r2SCAN+rVV10 run on silicon-rich hydrogenated amorphous silicon nitride (SiN:H) with 13% H (modelled as Si52N56H16), reaction Si-N + HCl → Si-Cl + H-N of one molecule with one Si-N bond, at one 1.73 Å bond picked as typical, with the attacked Si bonded to 1 H, 2 N and 1 Si, and the leaving N to 3 Si at angles of 108° and 127° to the bond, at the transition state (remark: the glass is a bond-switching model; the highest of 2 saddles; the attacked bond doesn't fully break; a higher saddle may lie on the way) finished: Bader charge of the attacked Si = 2.19 e, Bader charge of the leaving N = -2.06 e, Bader charge of the molecule's Cl = -0.71 e, Bader charge of the transferred H = 0.48 e
RPBE//rev-vdW-DF2 run on Ru(dmpd)2 adsorbed on Ru(10-15) precovered with 11.8 H per nm², 1.69 nm² cell, dmpd: 2,4-dimethylpentadienyl (remark: the same calculation in rev-vdW-DF2 missed its lab check on clean surfaces; an adsorbed state may be short-lived; it binds differently on the clean surface) finished: change in adsorption energy from the clean surface (positive if weaker) = 2.56 eV
PBEsol on HSE06 geometries run on ordered Hf0.5Zr0.5O2 in Pc, #7, silver replacing hafnium, polar orthorhombic phase, Hf and Zr in alternate (001) planes, charge 0, spin 1/2, about C1 symmetry, nucleus: O with 2 Hf at 2.10 to 2.14 Å, 1 Zr at 2.19 Å and 1 O at 2.20 Å, 2.2 Å from the atom with the most spin finished: isotropic ¹⁷O hyperfine coupling a = -33.7 MHz, axial ¹⁷O hyperfine coupling b (A∥ = a + 2b) = -50.6 MHz, quadrupole coupling eQVzz/h of ¹⁷O = -4.04 MHz, net spin on the atom (in its Voronoi cell) = 0.325 electrons
r2SCAN ΔSCF on r2SCAN+rVV10 geometries run on bixbyite-phase In2O3(111) after hydroxylation, with 3.4 OH/nm² in bridging positions, surface In atom (bonded to 5 O; 1.5 Å below the adsorbate-free surface's top heavy atom) beside the adsorbed product of the step O-H* + GaEt3 → O-GaEt2* + C2H6, areal coverage of 0.56 per square nanometer (remark: its lab check passed, but had no case like this; the product may have lower forms) finished: core-level In 3d5/2 binding-energy shift (relative to the substrate's own line) = 0.50 eV, initial-state part of the In 3d5/2 shift (relative to the substrate's own line) = 0.46 eV, final-state (screening) part of the In 3d5/2 shift (relative to the substrate's own line) = 0.04 eV